DFT results

formula  symmetry  theory  bare plasma frequency ω_pl [eV]  square root of the mean-square Fermi velocity [×10⁵ m/s]  ρ_0 × λ [×10⁻¹⁶ Ω m²]  smallest principal plasma frequency [eV]  highest plasma frequency ω_p in any direction [eV]  resistivity–mean free path product along the best axis [×10⁻¹⁶ Ω m²]
BiSnTe2  Cmcm  r²SCAN+rVV10  4.76  8.36  19.4  4.56  4.93  17.6
BaAl3  No. 194  DFT (r2SCAN)  3.94  4.48  16.1  2.37  5.94  8.24
Ti8AlSb2  No. 12  DFT (r2SCAN)  1.32  1.55  47.2  1.26  1.39  42.7
Co3Pt  No. 139  DFT (r2SCAN)  6.37  4.89  7.64  6.29  6.51  7.59
Ca2Ag12Ga5  No. 166  DFT (r2SCAN)  3.98  6.94  23.2  3.80  4.31  20.5
La2Co2Sn  No. 65  DFT (r2SCAN)  2.78  3.34  23.1  1.87  3.53  15.9
SrCaAg4In2  No. 166  DFT (r2SCAN)  5.63  8.63  14.0  4.85  5.98  12.8
Hf2Nb3Si4  No. 14  DFT (r2SCAN)  3.12  4.38  23.4  2.88  3.41  20.0
Ni6Zn2Al  No. 189  DFT (r2SCAN)  5.01  4.36  8.77  4.34  6.14  5.24
PdAu4Zn3  No. 139  DFT (r2SCAN)  6.95  10.8  11.6  5.79  7.46  10.1
Ti2Ta2Mo3  No. 12  DFT (r2SCAN)  4.26  3.32  10.0  3.84  4.70  8.37
Cu2ZnNiTe4  No. 121  r²SCAN+rVV10  2.92  3.53  23.0  2.77  3.21  19.9
AgPd3Te6  No. 146  r²SCAN+rVV10  3.04  4.38  24.6  2.88  3.34  21.7
Ta3Mo  P21/m  DFT (r2SCAN)  5.51  4.80  8.48  5.19  5.86  7.53
Hf3CSe3  No. 11  DFT (r2SCAN)  2.18  4.14  48.1  0.67  3.58  18.6
Ac2Au4ZnSi3  No. 115  DFT (r2SCAN)  4.55  6.59  16.8  3.72  4.91  14.0